{"formula": "CaMnGe₃", "sg": "No. 194", "xc": "r²SCAN", "resistivity times mean free path along worst axis [×10⁻¹⁶ Ω m²]": 33.8, "spin polarisation of current [%]": 5}
{"formula": "NiPt", "sg": "P-6m2", "xc": "r²SCAN", "resistivity times mean free path along worst axis [×10⁻¹⁶ Ω m²]": 8.12, "spin polarisation of current [%]": 33}
{"formula": "ScAuAl", "sg": "No. 62", "xc": "r²SCAN", "resistivity times mean free path along worst axis [×10⁻¹⁶ Ω m²]": 23.0}
{"formula": "ScCoAl₄", "sg": "No. 63", "xc": "r²SCAN", "resistivity times mean free path along worst axis [×10⁻¹⁶ Ω m²]": 33.2}
{"formula": "HoFeSi", "sg": "No. 129", "xc": "r²SCAN", "resistivity times mean free path along worst axis [×10⁻¹⁶ Ω m²]": 60.8, "spin polarisation of current [%]": 50}
{"formula": "Ti4C2PS", "sg": "P-6m2", "xc": "r²SCAN", "resistivity times mean free path along worst axis [×10⁻¹⁶ Ω m²]": 24.9}
{"formula": "YSc2Ag2", "sg": "P4/mbm", "xc": "r²SCAN", "resistivity times mean free path along worst axis [×10⁻¹⁶ Ω m²]": 22.1, "spin polarisation of current [%]": -9}
{"formula": "Ce5AmN6", "sg": "C2/m", "xc": "r²SCAN", "resistivity times mean free path along worst axis [×10⁻¹⁶ Ω m²]": 72.1}